Formula; Case; Functional; Remark; (+2/0) charge transition level below the conduction band minimum, between the most stable site of each charge state [eV]
an O vacancy in amorphous InGaZnO4 (cooled at 270 K/ps); 168-atom sample no. 8; DD-PBE0; "a learned potential made the glass; not checked against measurements; corrected for the glass's own relaxation"; 0.35